First-principles data

Within r2SCAN+rVV10, Ag2CdSnTe3Se (Cm) is found to have a crystal density of 5.94 g/cm3, an energy relative to the most stable decomposition products of 44 meV per atom and a cohesion energy of 2.93 eV per atom. Within r²SCAN, ScNiH4 (Cmc21) is found to have a crystal density of 4.19 g/cm3, an energy relative to the most stable decomposition products of 2 meV per atom, a cohesion energy of 3.45 eV per atom and a density of states at the Fermi level of 0.17 per eV per atom.